## IrIn4S (Imma)
HSE results
calculated band gap with spin-orbit coupling: 0.00 eV

## TaIr (P21/m)
r²SCAN results
calculated band gap with spin-orbit coupling: 0.00 eV